DFT results

r²SCAN+D3(BJ) run on C₅F₂BrI₂N (P2₁/c) finished: direction-averaged hole mass mh (harmonic mean) = 3.133 m_e